Calculated properties

[r2SCAN meta-GGA] Pd3Cu12Au (P4/mmm, #123): real permittivity ε′ at 633 nm = -12, dielectric loss factor ε″ at 633 nm wavelength = 15
[r2SCAN meta-GGA] Pd3PtGe4 (Pm, #6): real permittivity ε′ at 633 nm = 3.4, dielectric loss factor ε″ at 633 nm wavelength = 22
[r2SCAN meta-GGA] Sc2RuIrGa4 (Amm2, #38): real permittivity ε′ at 633 nm = -1.9, dielectric loss factor ε″ at 633 nm wavelength = 14
[r2SCAN+rVV10] Ca2IrZn (R3m, #160): real permittivity ε′ at 633 nm = -2.7, dielectric loss factor ε″ at 633 nm wavelength = 14
[r2SCAN meta-GGA] AgAu (I41/amd): real permittivity ε′ at 633 nm = -16, dielectric loss factor ε″ at 633 nm wavelength = 2.7
[r2SCAN meta-GGA] Ca2RhPdP2 (Pmc2_1, #26): real permittivity ε′ at 633 nm = 3.3, dielectric loss factor ε″ at 633 nm wavelength = 15
[r2SCAN meta-GGA] Cr3GeN (P-42_1m, #113): real permittivity ε′ at 633 nm = 4.4, dielectric loss factor ε″ at 633 nm wavelength = 17
[r2SCAN meta-GGA] FeCoPt2 (I4/mmm, #139): real permittivity ε′ at 633 nm = 0.83, dielectric loss factor ε″ at 633 nm wavelength = 32
[r2SCAN meta-GGA] La2PdZn4Si3 (P-4m2, #115): real permittivity ε′ at 633 nm = 5.9, dielectric loss factor ε″ at 633 nm wavelength = 23
[r2SCAN meta-GGA] Mg2In (Pmmn): real permittivity ε′ at 633 nm = -34, dielectric loss factor ε″ at 633 nm wavelength = 33
[r2SCAN meta-GGA] FeIr (I4_1/amd, #141): real permittivity ε′ at 633 nm = -5.2, dielectric loss factor ε″ at 633 nm wavelength = 44
[r2SCAN meta-GGA] Zr3Ni (Pnma, #62): real permittivity ε′ at 633 nm = -1.5, dielectric loss factor ε″ at 633 nm wavelength = 24